r²SCAN run on HfNbS4 (space group #10), wavelength: 633, thickness: 10 finished: color coordinate b* = 7, CIELAB chroma = 8, solar absorptivity of a planar surface = 66 %, visible light transmittance of a film 10 nm thick = 47 %, width of the hyperbolic energy window = 0.77 eV, 633 nm reflectivity contrast between light polarizations = 16 points